Compound; Space group; System; Method; Result
AlF3; -; recoiling F atom, α-AlF3 structure, bonded to 2 Al, 176-atom cell at 0 K, kicked about 3° off the line of one of its bonds, away from that neighbour, 29° from pointing at a bonded neighbour, 57° from the c axis, on a line that passes 0.8 Å from the F atom 5.0 Å ahead; r²SCAN molecular dynamics; "maximum PKA displacement at a recoil energy of 11.9 eV 1.38 Å; maximum PKA displacement at a recoil energy of 14.3 eV 1.58 Å; maximum PKA displacement at a recoil energy of 17.2 eV 1.77 Å; maximum PKA displacement at a recoil energy of 20.6 eV 1.91 Å; maximum PKA displacement at a recoil energy of 24.8 eV 2.03 Å; maximum PKA displacement at a recoil energy of 29.7 eV 2.20 Å"
boron nitride; -; recoiling B atom, hexagonal BN structure, atom with 3 N neighbours, 192 atoms at 0 K, lattice from r2SCAN+rVV10, recoil direction [0.37 -1 0.63 0.62] (58° from a bond), passing 0.6 Å from the N atom 4.1 Å along the path; r²SCAN molecular dynamics; "maximum PKA displacement at a recoil energy of 24.8 eV 3.15 Å; maximum PKA displacement at a recoil energy of 29.7 eV 3.62 Å; maximum PKA displacement at a recoil energy of 35.7 eV 4.87 Å; maximum PKA displacement at a recoil energy of 39.1 eV 5.57 Å; maximum PKA displacement at a recoil energy of 42.8 eV 5.72 Å"
aluminum nitride; P6_3mc; recoiling Al atom, 192-atom wurtzite supercell at 0 K, primary knock-on atom bound to 4 N, impulse approx. 3° from [000-1] and 69° from aiming at a bonded neighbour, launch line offset 0.2 Å from the N atom 3.1 Å ahead; r²SCAN molecular dynamics; "maximum PKA displacement at a recoil energy of 11.9 eV 1.53 Å; maximum PKA displacement at a recoil energy of 14.3 eV 1.61 Å; maximum PKA displacement at a recoil energy of 17.2 eV 1.69 Å; maximum PKA displacement at a recoil energy of 20.6 eV 1.77 Å; maximum PKA displacement at a recoil energy of 24.8 eV 1.85 Å; maximum PKA displacement at a recoil energy of 29.7 eV 1.93 Å"
disilicon dinitride oxide; -; recoiling Si atom, sinoite structure with axes ordered c < b < a, struck atom with 3 N and 1 O neighbours, 200-atom supercell at 0 K, kicked along [-0.32 1 -0.84], 36° from pointing at a bonded neighbour, on a path that misses the O atom 3.6 Å ahead by 1.0 Å; r²SCAN molecular dynamics; "maximum PKA displacement at a recoil energy of 32.6 eV 3.10 Å; maximum PKA displacement at a recoil energy of 35.7 eV 3.18 Å; maximum PKA displacement at a recoil energy of 42.8 eV 3.42 Å; maximum PKA displacement at a recoil energy of 51.4 eV 3.62 Å; maximum PKA displacement at a recoil energy of 56.3 eV 4.38 Å; maximum PKA displacement at a recoil energy of 61.6 eV 5.11 Å"
AlSb; F-43m; recoiling Al atom, bonded to 4 Sb, 144-atom cell at 0 K, kicked about 3° off [-1-1-1], 68° from pointing at a bonded neighbour, on a line that passes 2.3 Å from the Sb atom 4.6 Å ahead; r²SCAN molecular dynamics; "maximum PKA displacement at a recoil energy of 6.31 eV 3.97 Å; maximum PKA displacement at a recoil energy of 6.91 eV 5.55 Å; maximum PKA displacement at a recoil energy of 7.57 eV 5.72 Å; maximum PKA displacement at a recoil energy of 8.29 eV 5.83 Å; maximum PKA displacement at a recoil energy of 9.95 eV 5.99 Å; maximum PKA displacement at a recoil energy of 11.9 eV 6.12 Å"